Calculated properties

[r2SCAN+rVV10] otherwise Cl-terminated Si(001)-2×1, band of the Si-H stretch of SiH bonded to three Si (one mode per cell) at the reacting site after the step H2Se(g) → SeH* + H* (at the two atoms of one dimer (bare Si and bare Si)), 2.4 nm² surface cell (remark: not checked against measurements; this method's intensities are noisy on Si and Ge, and weak ones by twofold or more; the product may have lower forms): infrared intensity (per cell, field normal to the surface) = 3.5 km/mol
[rev-vdW-DF2] Q³ α-cristobalite SiO2(101) surface (4.9 SiOH nm⁻²), band of the bend of OH bonded to Si (3 modes per cell) at the reacting site before the step O-HfCl3* + N2H4 → O-HfCl2(NHNH2)* + HCl (earlier: HfCl4 binds at O-H and loses Cl as HCl), 1.6 nm² surface cell (remark: not checked against measurements): infrared intensity (per cell, field normal to the surface) = 110 km/mol